Computed values

r2SCAN+rVV10 predicts that TaW2Ga [No. 123] has a mean density of states in a window of roughly ±0.2 eV centred on E_F of 0.628 states/eV per atom and an avg. Fermi velocity v_F of 3.638 10⁵ m/s.
GW (G₀W₀@HSE06) gives HfSe2I2 [No. 12] a calculated electronic band gap of 2.56 eV.
r2SCAN+D3(BJ) predicts that Sr2SI2 [P-3m1] has a volume of 37.1 Å3/atom.
HSE06 hybrid DFT gives molybdenum dinitride (MoN2) [No. 194] (uniaxial strain ε = +1.2% along [11-20]) a calculated electronic band gap of 1.50 eV.